DFT results

Compound  Case  Theory  E_f [eV]
α-cristobalite SiO2  neutral oxygen monovacancy, Si-rich limit, 24-atom supercell  SevenNet-0+D3(BJ) (machine-learned potential)  1.1